ZrTe2Se (P21/m, No. 11)
functional: r2SCAN+D4
spectral reflectance at 633 nm: 45 %
fraction of incident solar radiation absorbed by a flat surface: 58 %